{"formula": "BiScS3", "sg": "P21/m, no. 11", "xc": "r2SCAN+rVV10", "electrons per atom (filled shells, Bi 6s)": 2.0, "band centre from the valence band top (filled shells, Bi 6s) [eV]": -10.03, "electrons per atom (filled shells, Bi 6p)": 2.2, "electrons per atom (filled shells, Sc 3d)": 1.6, "electrons per atom (filled shells, S 3p)": 4.7, "band centre from the valence band top (filled shells, S 3p) [eV]": -2.30}
{"formula": "L21 Pd2MnIn", "xc": "DFT (r2SCAN)", "electrons per atom (filled shells, In 5p)": 2.4, "band centre from the Fermi level (filled shells, In 5p) [eV]": -3.40}
{"formula": "Sc2NiIr", "sg": "Fm-3m, no. 225", "xc": "DFT (r2SCAN)", "electrons per atom (filled shells, Sc 3d)": 1.9, "band centre from the Fermi level (filled shells, Sc 3d) [eV]": -2.67, "electrons per atom (filled shells, Ni 3d)": 8.9, "band centre from the Fermi level (filled shells, Ni 3d) [eV]": -1.93, "electrons per atom (filled shells, Ir 5d)": 8.1, "band centre from the Fermi level (filled shells, Ir 5d) [eV]": -3.16}
{"formula": "TiMn12", "sg": "P-4m2, no. 115", "xc": "DFT (r2SCAN)", "electrons per atom (filled shells, Ti 3d)": 2.9, "band centre from the Fermi level (filled shells, Ti 3d) [eV]": -1.15, "electrons per atom (filled shells, Mn 3d)": 5.6, "band centre from the Fermi level (filled shells, Mn 3d) [eV]": -3.25}
{"formula": "BaTaSbO6", "sg": "P-31c, no. 163", "xc": "DFT (r2SCAN)", "electrons per atom (filled shells, Ba 5p)": 5.9, "band centre from the valence band top (filled shells, Ba 5p) [eV]": -9.76, "electrons per atom (filled shells, Ta 5d)": 2.3, "band centre from the valence band top (filled shells, Ta 5d) [eV]": -3.15, "electrons per atom (filled shells, Sb 5s)": 0.7, "band centre from the valence band top (filled shells, Sb 5s) [eV]": -7.11}
{"formula": "Y3PtIn5", "sg": "P-62m, no. 189", "xc": "DFT (r2SCAN)", "electrons per atom (filled shells, Y 4d)": 2.0, "band centre from the Fermi level (filled shells, Y 4d) [eV]": -2.20, "electrons per atom (filled shells, Pt 5d)": 8.9, "band centre from the Fermi level (filled shells, Pt 5d) [eV]": -3.66, "electrons per atom (filled shells, In 5s)": 1.0, "band centre from the Fermi level (filled shells, In 5s) [eV]": -6.33}
{"formula": "La2MoN3", "sg": "Immm", "xc": "DFT (r2SCAN)", "electrons per atom (filled shells, N 2p)": 3.9, "band centre from the Fermi level (filled shells, N 2p) [eV]": -3.43}
{"formula": "NaYbAsS4", "sg": "Ama2, no. 40", "xc": "DFT (r2SCAN)", "electrons per atom (filled shells, Yb 5d)": 1.5, "electrons per atom (filled shells, Yb 4f)": 13.8, "band centre from the valence band top (filled shells, Yb 4f) [eV]": -0.08, "electrons per atom (filled shells, As 4s)": 1.4, "band centre from the valence band top (filled shells, As 4s) [eV]": -13.81, "electrons per atom (filled shells, As 4p)": 2.7}
{"formula": "LaMgAg2Au4", "sg": "R-3m, no. 166", "xc": "DFT (r2SCAN)", "electrons per atom (filled shells, Au 5d)": 9.7, "band centre from the Fermi level (filled shells, Au 5d) [eV]": -4.59}
{"formula": "Zr3PdO", "sg": "Cmcm, no. 63", "xc": "DFT (r2SCAN)", "electrons per atom (filled shells, Zr 4d)": 2.9, "band centre from the Fermi level (filled shells, Zr 4d) [eV]": -2.18, "electrons per atom (filled shells, Pd 4d)": 9.1, "band centre from the Fermi level (filled shells, Pd 4d) [eV]": -4.07, "electrons per atom (filled shells, O 2p)": 4.8, "band centre from the Fermi level (filled shells, O 2p) [eV]": -7.21}
{"formula": "Gd3Co11B4", "sg": "P6/mmm", "xc": "DFT (r2SCAN)", "electrons per atom (filled shells, Gd 5d)": 2.4, "band centre from the Fermi level (filled shells, Gd 5d) [eV]": -2.91, "electrons per atom (filled shells, Gd 4f)": 7.0, "band centre from the Fermi level (filled shells, Gd 4f) [eV]": -4.66, "electrons per atom (filled shells, Co 3d)": 7.8, "band centre from the Fermi level (filled shells, Co 3d) [eV]": -2.47}
{"formula": "CsRbRuO4", "sg": "P21/m, no. 11", "xc": "DFT (r2SCAN)", "electrons per atom (filled shells, O 2p)": 4.8, "band centre from the valence band top (filled shells, O 2p) [eV]": -3.66}
{"formula": "Pb2MnWO6", "sg": "Pnma", "xc": "r2SCAN+U", "electrons per atom (filled shells, Pb 6s)": 1.8, "band centre from the valence band top (filled shells, Pb 6s) [eV]": -6.31, "electrons per atom (filled shells, Pb 6p)": 0.9, "band centre from the valence band top (filled shells, Pb 6p) [eV]": -3.76, "electrons per atom (filled shells, Mn 3d)": 5.1, "band centre from the valence band top (filled shells, Mn 3d) [eV]": -2.37}
{"formula": "LaRhPd4", "sg": "Cmmm, no. 65", "xc": "DFT (r2SCAN)", "electrons per atom (filled shells, Pd 4d)": 9.2, "band centre from the Fermi level (filled shells, Pd 4d) [eV]": -2.84}
{"formula": "Sc6Co2Ru", "sg": "Immm, no. 71", "xc": "DFT (r2SCAN)", "electrons per atom (filled shells, Sc 3d)": 1.9, "band centre from the Fermi level (filled shells, Sc 3d) [eV]": -1.50, "electrons per atom (filled shells, Co 3d)": 8.0, "band centre from the Fermi level (filled shells, Co 3d) [eV]": -1.74, "electrons per atom (filled shells, Ru 4d)": 7.6, "band centre from the Fermi level (filled shells, Ru 4d) [eV]": -1.90}
{"formula": "Nb4GaC2N", "sg": "P-6m2, no. 187", "xc": "DFT (r2SCAN)", "electrons per atom (filled shells, Nb 4d)": 3.6, "band centre from the Fermi level (filled shells, Nb 4d) [eV]": -3.67, "electrons per atom (filled shells, Ga 4s)": 1.1, "band centre from the Fermi level (filled shells, Ga 4s) [eV]": -6.58, "electrons per atom (filled shells, Ga 4p)": 2.1, "band centre from the Fermi level (filled shells, Ga 4p) [eV]": -3.10}